Simulation summary

We ran HSE06 on a (10-11)-oriented Ba4Zn2In surface [R-3m, No. 166] (9.8-Å-thick slab) (remark: doubtful: it includes the strain energy of another functional's geometry) and found that its surface energy is 0.3 J m⁻².
When a (101)-oriented Hg2SiS4 surface [I-42m, No. 121] (15.1-Å-thick slab) is calculated with PET-OMAD-S+D3(BJ) (machine-learned potential), the surface energy is 0.4 J m⁻².